Task: estimate the r²SCAN result for Os3CeB2 (No. 191).
Answer: bulk modulus K 276 GPa

Q: What does HSE give for AlGaB2O6 (No. 15)?
A: The calculated smallest direct gap is 7.21 eV.

Q: What does r²SCAN give for NdRhPdP2 (P4/nmm)?
A: The volumetric mass density is 8.12 g/cm³, the energy relative to the most stable decomposition products is -25 meV atom⁻¹ and the Fermi-level density of states is 0.33 per eV per atom.

As measured, TlCsF4 (Pca21) has a density of 5.86 g/cm³ (X-ray).
Task: estimate the r²SCAN result for TlCsF4 (No. 140).
Answer: volumetric mass density 5.73 g/cm³, energy relative to the most stable decomposition products 23 meV atom⁻¹ and energy of cohesion 3.43 eV per atom